Q: What does r²SCAN+rVV10 give for Re3S3Se2Te (Cm)?
A: The ΔH_f is -0.3 eV atom⁻¹.

Task: estimate the r²SCAN result for lanthanum cobalt aluminum silicide (La3CoAl3Si2) (P-62m).
Answer: density of electronic states g(E) within roughly 0.2 eV on either side of the Fermi level 0.365 states/eV per atom